DFT results

TlCuMnSe2 in I-4m2; r2SCAN; CBM effective mass: 0.39 m0
YCuTe2 in P3m1; r2SCAN; CBM effective mass: 0.61 m0
LuI3 in P63/mmc; r2SCAN+D4; CBM effective mass: 0.69 m0
SrThN2 in R-3m; r2SCAN+rVV10; CBM effective mass: 0.45 m0